GGA-PBE gives neutral O<sub>i</sub> in manganese(II) sulfide (MnS) in #166 (28-atom cell) (remark: doubtful: the moment doesn't fit the electron count, so bands are partly filled on this k-mesh) a total spin moment m<sub>s</sub> of the cell of 1.575 Bohr magnetons and a largest local magnetic moment (spin contribution) of 4.368 Bohr magnetons.
LDA predicts that neutral V<sub>Sn</sub> in SnGeO<sub>4</sub> in #113 (24-atom cell) (remark: doubtful: the moment doesn't fit the electron count, so bands are partly filled on this k-mesh) has a total spin moment m<sub>s</sub> of the cell of 3.862 Bohr magnetons and a largest local magnetic moment (spin contribution) of 0.490 Bohr magnetons.
r²SCAN gives neutral Vac<sub>V</sub> in yttrium orthovanadate (YVO<sub>4</sub>) in #141 (36-atom cell) a total spin moment m<sub>s</sub> of the cell of 1.003 Bohr magnetons and a largest local magnetic moment (spin contribution) of 0.387 Bohr magnetons.
GGA-PBEsol gives neutral V<sub>F</sub> in cubic rubidium cadmium fluoride (40-atom cell) (remark: doubtful) a total spin moment m<sub>s</sub> of the cell of 0.000 Bohr magnetons and a largest local magnetic moment (spin contribution) of 0.000 Bohr magnetons.
r²SCAN predicts that Co<sub>Si</sub> (site 1 of 3) in SnSi<sub>7</sub> in #121 (1 in 28) has a total spin moment m<sub>s</sub> of the cell of 0.997 Bohr magnetons and a largest local magnetic moment (spin contribution) of 1.030 Bohr magnetons.
PBE+rVV10L gives P<sub>S</sub> in MoWS<sub>2</sub>Te<sub>2</sub> in #187 (1 in 8) (remark: doubtful) a total spin moment m<sub>s</sub> of the cell of 0.250 Bohr magnetons and a largest local magnetic moment (spin contribution) of 0.036 Bohr magnetons.
r²SCAN predicts that a neutral Nb interstitial in LaYNb2O8 in C2 (24-atom cell) has a total spin moment m<sub>s</sub> of the cell of 1 Bohr magnetons and a largest local magnetic moment (spin contribution) of 0.200 Bohr magnetons.
r2SCAN+D3(BJ) predicts that neutral V<sub>Si</sub> in SiGe<sub>2</sub>N<sub>4</sub> in #122 (28-atom cell) has a total spin moment m<sub>s</sub> of the cell of 4 Bohr magnetons and a largest local magnetic moment (spin contribution) of 0.563 Bohr magnetons.
r²SCAN gives a neutral N interstitial in AlN in F-43m (32-atom cell) a total spin moment m<sub>s</sub> of the cell of 1 Bohr magnetons.
GGA-PBE predicts that neutral V<sub>In</sub> in indium antimonide-I (32-atom cell) (remark: doubtful) has a total spin moment m<sub>s</sub> of the cell of 0.002 Bohr magnetons and a largest local magnetic moment (spin contribution) of 0.000 Bohr magnetons.
vdW-DF-C09 predicts that As<sub>Se</sub> in Zr<sub>2</sub>HfS<sub>5</sub>Se in #156 (1 in 4) (remark: doubtful) has a total spin moment m<sub>s</sub> of the cell of 0.479 Bohr magnetons and a largest local magnetic moment (spin contribution) of 0.173 Bohr magnetons.
GGA-PBE gives neutral V<sub>Pd</sub> in PdSr<sub>2</sub>O<sub>3</sub> in #71 (under +3.6% of biaxial strain in the (001) plane, 30-atom cell) (remark: doubtful: the moment doesn't fit the electron count, so bands are partly filled on this k-mesh) a total spin moment m<sub>s</sub> of the cell of 0.758 Bohr magnetons and a largest local magnetic moment (spin contribution) of 0.114 Bohr magnetons.
HSE gives Ge substituting for In (next to 1 As and 3 P) in In2PAs in P3m1 (5.56% Ge) (remark: doubtful) a total spin moment m<sub>s</sub> of the cell of 1 Bohr magnetons.
LDA gives S<sub>N</sub> (site 2 of 4) in Si<sub>2</sub>GeN<sub>4</sub> in #11 (1 in 16) (remark: doubtful: the moment doesn't fit the electron count, so bands are partly filled on this k-mesh) a total spin moment m<sub>s</sub> of the cell of 0.501 Bohr magnetons and a largest local magnetic moment (spin contribution) of 0.111 Bohr magnetons.
GGA-PBEsol predicts that Cu<sub>Ca</sub> in α-calcium hydride (1 in 8) (remark: doubtful: the moment doesn't fit the electron count, so bands are partly filled on this k-mesh) has a total spin moment m<sub>s</sub> of the cell of 0.758 Bohr magnetons and a largest local magnetic moment (spin contribution) of 0.221 Bohr magnetons.
r²SCAN predicts that neutral H<sub>i</sub> in YbNaS<sub>2</sub> in #166 (28-atom cell) (remark: 4f levels left out; 4f moments left out) has a total spin moment m<sub>s</sub> of the cell of 1 Bohr magnetons and a largest local magnetic moment (spin contribution) of 0.208 Bohr magnetons.
vdW-DF-cx gives I<sub>S</sub> (site 3 of 4) in Ga<sub>3</sub>InS<sub>4</sub> in #156 (1 in 16) (remark: doubtful: the moment doesn't fit the electron count, so bands are partly filled on this k-mesh) a total spin moment m<sub>s</sub> of the cell of 0.778 Bohr magnetons and a largest local magnetic moment (spin contribution) of 0.116 Bohr magnetons.
LDA gives Cl<sub>Se</sub> in MoSSe in #187 (1 in 8) (remark: doubtful) a total spin moment m<sub>s</sub> of the cell of 0.000 Bohr magnetons and a largest local magnetic moment (spin contribution) of 0.000 Bohr magnetons.
vdW-DF-cx gives a neutral C vacancy (site 2 of 2) in graphite (C) in P63/mmc (36-atom cell) (remark: doubtful: the moment doesn't fit the electron count, so bands are partly filled on this k-mesh) a total spin moment m<sub>s</sub> of the cell of 1.473 Bohr magnetons and a largest local magnetic moment (spin contribution) of 0.346 Bohr magnetons.
LAK gives a neutral Ti vacancy in rutile TiO2 in P42/mnm (24-atom cell) a total spin moment m<sub>s</sub> of the cell of 4 Bohr magnetons and a largest local magnetic moment (spin contribution) of 0.681 Bohr magnetons.
LDA gives Br<sub>Se</sub> (next to 3 Ga) in GaIn<sub>3</sub>Te<sub>2</sub>Se<sub>2</sub> in #156 (1 in 8) (remark: doubtful) a total spin moment m<sub>s</sub> of the cell of 0.000 Bohr magnetons and a largest local magnetic moment (spin contribution) of 0.000 Bohr magnetons.
PBEsol+D3(BJ) predicts that Se substituting for P in Mg3P2 in Pn-3m (6.25% Se) (remark: doubtful) has a total spin moment m<sub>s</sub> of the cell of 0.039 Bohr magnetons and a largest local magnetic moment (spin contribution) of 0.002 Bohr magnetons.
r2SCAN+D3(BJ) gives Ti<sub>Ga</sub> (next to 4 Sb) in Ga<sub>2</sub>In<sub>2</sub>AsSb<sub>3</sub> in #1 (1 in 8) (remark: doubtful: the moment doesn't fit the electron count, so bands are partly filled on this k-mesh) a total spin moment m<sub>s</sub> of the cell of 0.756 Bohr magnetons and a largest local magnetic moment (spin contribution) of 0.708 Bohr magnetons.
HSE gives In substituting for Pb in rock-salt PbTe in Fm-3m (1 in 16) (remark: doubtful) a total spin moment m<sub>s</sub> of the cell of 1 Bohr magnetons.
GGA-PBEsol predicts that neutral V<sub>I</sub> in TlCsClI in #99 (32-atom cell) (remark: doubtful) has a total spin moment m<sub>s</sub> of the cell of 0.500 Bohr magnetons and a largest local magnetic moment (spin contribution) of 0.014 Bohr magnetons.
GGA-PBEsol predicts that Co substituting for Al (site 1 of 3) in InAlN2 in P3m1 (1 in 9) has a total spin moment m<sub>s</sub> of the cell of 3.938 Bohr magnetons and a largest local magnetic moment (spin contribution) of 2.618 Bohr magnetons.
r²SCAN predicts that Al<sub>Ge</sub> in Ge<sub>3</sub>Sn<sub>3</sub>N<sub>8</sub> in #174 (1 in 6) (remark: doubtful) has a total spin moment m<sub>s</sub> of the cell of 0.000 Bohr magnetons and a largest local magnetic moment (spin contribution) of 0.000 Bohr magnetons.
WC gives a neutral Sr interstitial in Ba2SrHfTi2O9 in P3m1 (30-atom cell) a total spin moment m<sub>s</sub> of the cell of 0.004 Bohr magnetons and a largest local magnetic moment (spin contribution) of 0.002 Bohr magnetons.
r²SCAN predicts that Zr<sub>Y</sub> (site 2 of 2) in NbTaY<sub>2</sub>O<sub>8</sub> in #5 (1 in 4) has a total spin moment m<sub>s</sub> of the cell of 1 Bohr magnetons and a largest local magnetic moment (spin contribution) of 0.381 Bohr magnetons.
LDA gives Cd<sub>In</sub> in AlInZnO<sub>4</sub> in #74 (1 in 4) a total spin moment m<sub>s</sub> of the cell of 0.988 Bohr magnetons and a largest local magnetic moment (spin contribution) of 0.132 Bohr magnetons.
r²SCAN predicts that I<sub>Te</sub> (next to 3 Cd and 1 Mn) in MnCd<sub>3</sub>Te<sub>4</sub> in #25 (1 in 16) (remark: doubtful) has a total spin moment m<sub>s</sub> of the cell of 0.145 Bohr magnetons and a largest local magnetic moment (spin contribution) of 4.360 Bohr magnetons.
GGA-PBE gives a neutral Zn vacancy (site 1 of 2) in MgZn2O3 in P63mc (36-atom cell) (remark: doubtful: the moment doesn't fit the electron count, so bands are partly filled on this k-mesh) a total spin moment m<sub>s</sub> of the cell of 1.867 Bohr magnetons and a largest local magnetic moment (spin contribution) of 0.233 Bohr magnetons.